Calculated properties

| Compound | Symmetry | Case | Theory | Remark | Thin-film resistivity at 295 K (5 nm thick) [μΩ cm] | Thin-film resistivity at 295 K (10 nm thick) [μΩ cm] | Thin-film resistivity at 295 K (20 nm thick) [μΩ cm] |
|---|---|---|---|---|---|---|---|
| Pd2In | Pnma | (110) top surface, current in that plane and perpendicular to [1-10], single crystal with fully diffuse surfaces | r2SCAN + a Boltzmann size-effect model | not checked against measurements; its bulk resistivity comes from a calculation that missed its lab check | 12.8 | 10.2 | 8.72 |